* bare Ru(0001) slab, reaction Ru(dmbd)(CO)3 → C9H9O3Ru* + H* (by C-H scission; Ru(dmbd)(CO)3 = tricarbonyl(2,3-dimethylbutadiene)ruthenium) at a full inhibitor layer of 3-hexyne (bound by hexyne → C6H9* + ½ H2; 3.2 per nm²), less one molecule per cell,, at a gas pressure of 10 Pa, in a 1.57 nm² simulation cell: transition-state theory on rev-vdW-DF2//r²SCAN+rVV10 (remark: not checked against measurements; a product has no bond to the surface, and might desorb; with estimated vibrations) log10 of the rate constant of the reverse reaction in s⁻¹ at 250 °C 11.0
* bare TiN(100), ordered monolayer of the phosphonic acid C12H27O3P (R-PO(OH)2 → RPO3H* + ½ H2, R = dodecyl), 4.48 molecules per nm², 2 per cell: BEEF-vdW on rev-vdW-DF2 geometries (remark: this kind of calculation missed its lab check; such changes were mostly too negative) work-function modification Δϕ due to the coating 0.53 eV